Crystal, Symmetry, System, Functional, Remark, Result, lab value
C₄TaV₅ (100), C2/m, 18.4 Å thick film, OFR2, -, work function 4.31 eV, -
Ga₂InSe₂Te, P1, "iodine replacing selenium (ISe) (site 4 of 4), on 1 of 12 sublattice sites", DFT-LDA, doubtful: it includes the strain energy of another functional's geometry, substitution energy 0.82 eV, -
Ge₈SiSn₃, Pmm2, "phosphorus replacing tin (PSn) (next to 2 Si and 2 Sn), on 1 of 12 sublattice sites", DFT-LDA, doubtful: it includes the strain energy of another functional's geometry, substitution energy 0.01 eV, -
MoReS₈VW, Cm, -, HSE06+D3(BJ), doubtful: it includes the strain energy of another functional's geometry, energy of mixing from W2VReS8 and Mo2VReS8 in the Imm2 structure -1.160 meV/atom, -
IrNpSn (101̄0), P6̄2m, 6.3 Å thick film, PBEsol+SOC, -, surface energy 1.62 J/m², -
GaMgSc (001), Pnma, 12.4 Å thick film, DFT (PBEsol), -, density of states within about 0.2 eV of the Fermi level 0.806 states/eV per atom, -
monoclinic NiTi (100), -, 5.6 Å thick film, MGGAC, -, calculated band gap 0.00 eV, "bulk NiTi (martensite, P21/m): band gap = 0 eV (metallic, no gap)"
GeMn₄S₈, R3̄m, "neutral missing manganese atom (VMn) (site 1 of 2), cell size N_atoms = 26", r2SCAN meta-GGA, -, density of states within about 0.4 eV of the Fermi level 0.268 states/eV per atom; spin polarisation near the Fermi level 56.49 %; net spin moment of the cell 21.25 μB; largest spin moment on one atom 4.040 μB, -